Computed values

r2SCAN with HSE06 band edges predicts that O substituting for N in YSc<sub>5</sub>N<sub>6</sub> (space group C2/m, #12) (4i, frac. coords. 0.26 0 0.74, growth conditions minimizing the defect's E<sub>form</sub>) (remark: further charges may be stable; Its formation energy is below zero at every Fermi level, so either the crystal takes up this defect in bulk, or a competing phase that would limit it isn't listed) has a formation energy with Fermi level at valence band top (charge 0) of -0.43 eV.

r2SCAN with HSE06 band edges predicts that S on N's site in Ba2NH (space group R-3m) (in the growth that favours it most) (remark: further charges may be stable) has a formation energy with Fermi level at valence band top (charge +1) of -1.04 eV and a formation energy with Fermi level at valence band top (charge 0) of 0.94 eV.

r2SCAN with HSE06 band edges gives Fe on Hf's site in Hf2ON2 (space group P1) (site 1a at 0.53 0.76 0.72, in the growth that favours it most) (remark: further charges may be stable) a formation energy with Fermi level at valence band top (charge +2) of 3.77 eV, a formation energy with Fermi level at valence band top (charge +1) of 3.10 eV, a formation energy with Fermi level at valence band top (charge 0) of 3.50 eV, a formation energy with Fermi level at valence band top (charge -1) of 4.45 eV, a formation energy with Fermi level at valence band top (charge -2) of 6.61 eV and a formation energy with Fermi level at valence band top (charge -3) of 9.99 eV.

r2SCAN with HSE06 band edges predicts that N on O's site in SrGa2O4 (space group P21/c) (site 4e at 0.45 0.14 0.47, in the growth that favours it most) has a formation energy with Fermi level at valence band top (charge +1) of 0.31 eV.

r2SCAN with HSE06 band edges predicts that a native Ca interstitial in CaMgGe (space group Pnma, #62) (under the most favorable growth conditions for the defect) (remark: further charges may be stable) has a formation energy with Fermi level at valence band top (charge +2) of 2.99 eV, a formation energy with Fermi level at valence band top (charge +1) of 3.23 eV and a formation energy with Fermi level at valence band top (charge 0) of 3.51 eV.

r2SCAN with HSE06 band edges predicts that interstitial H in Mg3ZnO4 (space group Cmmm) (in the growth that favours it most) has a formation energy with Fermi level at valence band top (charge +1) of -0.91 eV.

r2SCAN+rVV10 with HSE06 band edges predicts that Te on S's site in Ba6Te3SeS2 (space group C2/m) (in the growth that favours it most) has a formation energy with Fermi level at valence band top (charge 0) of 0.07 eV.

r2SCAN with HSE06 band edges gives Al on Hf's site in Hf3O3N2 (space group Cm) (site 2a at 0.73 0 0.88, in the growth that favours it most) a formation energy with Fermi level at valence band top (charge 0) of 3.17 eV and a formation energy with Fermi level at valence band top (charge -1) of 4.08 eV.

r2SCAN with HSE06 band edges gives a missing H atom in kieserite (MgSO<sub>4</sub>·H<sub>2</sub>O) (under the most favorable growth conditions for the defect) a formation energy with Fermi level at valence band top (charge +2) of 2.16 eV and a formation energy with Fermi level at valence band top (charge +1) of 1.46 eV.

r2SCAN+rVV10 with HSE06 band edges predicts that Eu substituting for Hg in mercury(II) hydroxide nitrate (space group P2<sub>1</sub>/c, #14) (Δμ from equilibrium with the host's decomposition products) has a formation energy with Fermi level at valence band top (charge +1) of -1.39 eV, a formation energy with Fermi level at valence band top (charge 0) of 1.73 eV and a formation energy with Fermi level at valence band top (charge -1) of 5.04 eV.

r2SCAN with HSE06 band edges predicts that Nb substituting for Mo in Bi<sub>14</sub>Mo<sub>5</sub>O<sub>36</sub> (space group C2, #5) (4c site (0.16, 0.52, 0.9), most favorable growth conditions for this defect) (remark: further charges may be stable) has a formation energy with Fermi level at valence band top (charge -1) of 2.00 eV.

r2SCAN with HSE06 band edges gives Ni substituting for Nb in CuNbO<sub>3</sub> (space group C2/m, #12) (4h site at (0, 0.2, 0.5), under the most favorable growth conditions for the defect) a formation energy with Fermi level at valence band top (charge -3) of 4.47 eV.

r2SCAN with HSE06 band edges gives N substituting for O in kyanite (Al<sub>2</sub>SiO<sub>5</sub>) (space group P-1, #2) (2i, frac. coords. 0.26 0.5 0.72, growth conditions minimizing the defect's E<sub>form</sub>) a formation energy with Fermi level at valence band top (charge +2) of 0.54 eV.

r2SCAN with HSE06 band edges predicts that K on Ba's site in BaTi4O9 (space group Pmmn) (in the growth that favours it most) has a formation energy with Fermi level at valence band top (charge +2) of -1.09 eV.

r2SCAN with HSE06 band edges gives Ni on At's site in GeAt4O12 (space group P-1) (site 2i at 0.01 0.72 0.33, in equilibrium with the phases into which the crystal would decompose) a formation energy with Fermi level at valence band top (charge +1) of 2.14 eV, a formation energy with Fermi level at valence band top (charge 0) of 3.03 eV, a formation energy with Fermi level at valence band top (charge -1) of 4.74 eV, a formation energy with Fermi level at valence band top (charge -2) of 6.02 eV and a formation energy with Fermi level at valence band top (charge -3) of 7.97 eV.

r2SCAN with HSE06 band edges predicts that Mo substituting for vanadium in AgMgVO<sub>4</sub> (space group Pnma, #62) (Δμ from equilibrium with the host's decomposition products) (remark: further charges may be stable) has a formation energy with Fermi level at valence band top (charge +1) of -0.92 eV and a formation energy with Fermi level at valence band top (charge 0) of 2.07 eV.

r2SCAN with HSE06 band edges predicts that a native O interstitial in kyawthuite (bismuth antimonate) (under the most favorable growth conditions for the defect) has a formation energy with Fermi level at valence band top (charge +4) of 0.49 eV, a formation energy with Fermi level at valence band top (charge +3) of 1.38 eV and a formation energy with Fermi level at valence band top (charge +2) of 0.95 eV.

r2SCAN with HSE06 band edges predicts that W substituting for Nb in GeNb<sub>2</sub>O<sub>6</sub> (space group Cc, #9) (4a site (0.33, 0.26, 0.02), most favorable growth conditions for the defect) (remark: further charges may be stable) has a formation energy with Fermi level at valence band top (charge +1) of -1.40 eV and a formation energy with Fermi level at valence band top (charge 0) of 0.69 eV.

r2SCAN with HSE06 band edges gives Ba on Zn's site in BaZnO2 (space group P3121) (in the growth that favours it most) a formation energy with Fermi level at valence band top (charge +1) of 1.40 eV and a formation energy with Fermi level at valence band top (charge 0) of 2.38 eV.

r2SCAN with HSE06 band edges predicts that Gd on Ta's site in B-Ta2O5 (space group C2/c) (in the growth that favours it most) (remark: further charges may be stable) has a formation energy with Fermi level at valence band top (charge 0) of 5.20 eV, a formation energy with Fermi level at valence band top (charge -1) of 6.14 eV and a formation energy with Fermi level at valence band top (charge -2) of 7.32 eV.

r2SCAN with HSE06 band edges gives S substituting for O in monoclinic scandium sesquioxide (2a site (0, 0, 0), most favorable growth conditions for the defect) (remark: further charges may be stable) a formation energy with Fermi level at valence band top (charge +3) of -1.34 eV and a formation energy with Fermi level at valence band top (charge +1) of 0.88 eV.

r2SCAN with HSE06 band edges gives S substituting for N in Sr<sub>2</sub>NbN<sub>3</sub> (space group C2/c, #15) (8f site at (0.17, 0.34, 0.37), most favorable growth conditions for the defect) a formation energy with Fermi level at valence band top (charge +1) of -0.37 eV.

r2SCAN with HSE06 band edges gives antisite Ge on the Mg sublattice in Ba<sub>2</sub>MgGe<sub>2</sub>O<sub>7</sub> (space group P-42<sub>1</sub>m, #113) (under the most favorable growth conditions for the defect) (remark: further charges may be stable) a formation energy with Fermi level at valence band top (charge +2) of -6.24 eV, a formation energy with Fermi level at valence band top (charge +1) of -1.93 eV and a formation energy with Fermi level at valence band top (charge 0) of 1.33 eV.

r2SCAN with HSE06 band edges predicts that F on O's site in Nb2O5 (space group P1) (site 1a at 0.86 0.31 0.41, in the growth that favours it most) (remark: further charges may be stable) has a formation energy with Fermi level at valence band top (charge +1) of -2.42 eV and a formation energy with Fermi level at valence band top (charge 0) of 0.25 eV.